Ca-Au compound Ca₅Au₂ [C2/c], r²SCAN geometry, b < c < a setting by PBEsol + Boltzmann transport with a constant mean free path (remark: the same calculation in r2SCAN missed its lab check; the mean Hall coefficient's sign depends on the scattering that is assumed) → directional mean of the ordinary Hall coefficient for ω_cτ ≪ 1 at 295 K (R_H < 0 for electrons) 1.59 ×10⁻¹⁰ m³/C
γ-BeCu by PBEsol + Boltzmann transport with electron-phonon scattering (remark: the same calculation in r2SCAN missed its lab check on Hall coefficients for a constant mean free path) → ordinary Hall effect (OHE) coefficient at 295 K (weak field, negative for electrons) 0.366 ×10⁻¹⁰ m³/C, phonon-limited Hall mobility μ_H at 295 K 9.2 cm²/(V s)
Zr-Pt-Al compound ZrPtAl [P-62c], geometry optimized at the r²SCAN level by r2SCAN + SOC + Boltzmann transport with a constant mean free path (remark: the same calculation in r2SCAN missed its lab check; so anisotropic that a polycrystal's value can lie far from the mean) → initial slope dρ_H/dB of the ordinary Hall resistivity for B ∥ a at 295 K (negative if electron-like) 1.99 ×10⁻¹⁰ m³/C, normal Hall coefficient at 295 K in a weak magnetic field parallel to c (negative for n-type conduction) 17.5 ×10⁻¹⁰ m³/C, directional mean of the ordinary Hall coefficient for ω_cτ ≪ 1 at 295 K (R_H < 0 for electrons) 7.18 ×10⁻¹⁰ m³/C
CrB-type ScSi [Cmcm], r2SCAN structure, axes c < a < b by r2SCAN + Boltzmann transport with a constant relaxation time (remark: this method missed its lab check on Hall coefficients for a constant mean free path; so anisotropic that a polycrystal's value can lie far from the mean) → initial slope dρ_H/dB of the ordinary Hall resistivity for B ∥ a at 295 K (negative if electron-like) 0.459 ×10⁻¹⁰ m³/C, ordinary low-field Hall coefficient R_H for B ∥ b at 295 K (negative for electrons) 3.42 ×10⁻¹⁰ m³/C, normal Hall coefficient at 295 K in a weak magnetic field parallel to c (negative for n-type conduction) 8.10 ×10⁻¹⁰ m³/C, directional mean of the ordinary Hall coefficient for ω_cτ ≪ 1 at 295 K (R_H < 0 for electrons) 3.99 ×10⁻¹⁰ m³/C
Li2MgPb [Fm-3m], r2SCAN structure by PBEsol + Boltzmann transport with a constant relaxation time (remark: the same calculation in r2SCAN missed its lab check on Hall coefficients for a constant mean free path; the mean Hall coefficient's sign depends on the scattering that is assumed) → ordinary Hall effect (OHE) coefficient at 295 K (weak field, negative for electrons) -1.68 ×10⁻¹⁰ m³/C
Nb-Ga compound Nb₅Ga₁₃ [Cmmm], r2SCAN-relaxed structure, c < a < b by LAK + Boltzmann transport with a constant mean free path (remark: the same calculation in r2SCAN missed its lab check; so anisotropic that a polycrystal's value can lie far from the mean) → initial slope dρ_H/dB of the ordinary Hall resistivity for B ∥ a at 295 K (negative if electron-like) 7.76 ×10⁻¹⁰ m³/C, ordinary low-field Hall coefficient R_H for B ∥ b at 295 K (negative for electrons) 8.00 ×10⁻¹⁰ m³/C, normal Hall coefficient at 295 K in a weak magnetic field parallel to c (negative for n-type conduction) 7.80 ×10⁻¹⁰ m³/C, directional mean of the ordinary Hall coefficient for ω_cτ ≪ 1 at 295 K (R_H < 0 for electrons) 7.86 ×10⁻¹⁰ m³/C
iridium copper boride (IrCuB) [Fdd2], r2SCAN-relaxed structure, c < a < b by PBEsol + Boltzmann transport with a constant relaxation time (remark: the same calculation in r2SCAN missed its lab check on Hall coefficients for a constant mean free path) → initial slope dρ_H/dB of the ordinary Hall resistivity for B ∥ a at 295 K (negative if electron-like) 1.90 ×10⁻¹⁰ m³/C, ordinary low-field Hall coefficient R_H for B ∥ b at 295 K (negative for electrons) -3.83 ×10⁻¹⁰ m³/C, normal Hall coefficient at 295 K in a weak magnetic field parallel to c (negative for n-type conduction) 3.93 ×10⁻¹⁰ m³/C, directional mean of the ordinary Hall coefficient for ω_cτ ≪ 1 at 295 K (R_H < 0 for electrons) 0.666 ×10⁻¹⁰ m³/C
Ba-Cd compound BaCd [Pm-3m] by r2SCAN + Boltzmann transport with electron-phonon scattering (remark: this method missed its lab check on Hall coefficients for a constant mean free path) → ordinary Hall effect (OHE) coefficient at 295 K (weak field, negative for electrons) 0.632 ×10⁻¹⁰ m³/C, phonon-limited Hall mobility μ_H at 295 K 2.4 cm²/(V s)